We ran GGA-PBE on the (110) surface of ThBi (space group Pm-3m) and found that its WF is 3.57 eV.

We ran our DFT code (PBE) on the ZrN-gated HfO2/SiO2 bilayer (1.8 nm/0.7 nm) containing 1 cap-plane Sc along with 3 O-plane and 4 contact-plane vacancies and found that its threshold voltage is 0.0661 V, its log₁₀ of the gate dielectric leakage is -2.87 A/cm², its WF_eff is 4.27 eV and its interfacial work of separation is 7.88 J/m².

When Ru3Os/Os(0001) at 50 °C and 1000 Pa is calculated with RPBE, the minimum exchange energy with the second layer is 0.13 eV, the O + H reaction barrier is 1.69 eV and the activation energy for OH + H is 1.03 eV.

When NaHf4P5 (space group I4/m) is calculated with r²SCAN, the net magnetization is 0.00 μB/atom.

When Ca in 250 nm of Ga21In15N36, doped to 3e16 cm⁻³ is calculated with SRH generation in a device model with HSE06 levels and capture coefficients, the dark current density (log10) is -25.5 A/cm².

When beryllium-doped AlSb with a dopant concentration of 10^19.5 cm⁻³, grown at 900 °C and anion share 1 is calculated with HSE (33% exact exchange) defect and phase energies with PBEsol corrections in mass action (remark: in holes, at the solubility limit), the base-10 logarithm of the doping limit per cm³ is 19.65.

When monoclinic K8O9Sb2 (space group C2/m) is calculated with r²SCAN, the average volume per atom is 20.2 Å³/atom.

We ran r²SCAN on tetragonal BaPtZn (space group P4/nmm) and found that its crystallographic density D_x is 8.74 g/cm^3, its cohesion energy is 3.76 eV per atom and its N(E_F) is 0.282 per eV per atom.

When beryllium-doped BAs with a dopant concentration of 10^18.75 cm⁻³, grown at 900 °C and anion share 1 is calculated with HSE (25% exact exchange, 33% in cubic BN) defect energies in mass action (remark: an upper limit), the base-10 logarithm of the compensating charge per cubic centimeter is 12.

We ran GGA-PBE on a (110) slab of AuCu3-type Pt3Y and found that its specific surface energy is 1.69 J/m².

We ran r²SCAN on tetragonal In2PPt8 (space group P4/mmm) and found that its average volume per atom is 15.9 Å³/atom.

We ran r²SCAN on YBiO2Br2 (space group Pmma) and found that its net magnetization is 0.00 μB/atom.

When a (10-11) slab of hexagonal B2Pa (space group P6/mmm) is calculated with GGA-PBE, the WF is 3.24 eV.

We ran VASP (PBEsol with hybrid band edges) on 4H-SiC grown at T = 2150 °C with anion share 1 and doped with Ga to 10^20.2 cm^-3 and found that its acceptor ionization energy is 0.454 eV, its log₁₀ solid solubility (cm⁻³) is 19.39 and its solute supersaturation Δμ is 0.622 eV.

When InP with 1.5×10¹³ cm⁻³ Ca at +0.6% strain is calculated with VASP (PBEsol) (remark: the next with an even envelope), the splitting ΔE to the next level is 19.1 meV.

We ran r²SCAN on orthorhombic CaDySi2 (space group Pmmn) (remark: 4f levels left out) and found that its computed energy gap is 0.00 eV.

When cubic CaRh2Sc (space group Fm-3m) is calculated with GGA-PBE, the average volume per atom is 18.2 Å³/atom.

We ran r²SCAN on a (001) slab of CrB-type IrTh (remark: on (001), nearest to Ir and Th) and found that its CH4 dissociated-state energy with the fragments next to each other (r2SCAN meta-GGA) is 0.02 eV.

When ThPt6B2 (space group P-6m2) is calculated with r²SCAN, the net magnetization is 0.00 μB/atom.

We ran r²SCAN+rVV10 on Na2ThTe3 (space group C2/m) and found that its enthalpy of formation is -1.35 eV per atom.

When a (100) slab of tetragonal Ir2NdP2 (space group P4/nmm) is calculated with learned potential, on a structure that it relaxed and DFT didn't, the MLIP adsorption energy E_ads of H at the MLIP-relaxed geometry is -0.70 eV, the CH3 adsorption energy from relaxation with a machine-learned potential is 0.04 eV and the ΔE_H* − ΔE_CH3* (ML potential, structure optimized with the same potential) is -0.75 eV.

We ran r²SCAN+U+rVV10 on triclinic Cl2Mo2O5 (space group P-1) and found that its enthalpy of formation is -1.59 eV per atom.

When a (001) slab of tetragonal Ca2OSnSr (space group P4/mmm) is calculated with r²SCAN, the specific surface energy is 0.92 J/m².

We ran r²SCAN on orthorhombic Br2LaLuO2 (space group Pmma) and found that its net magnetization is 0.00 μB/atom.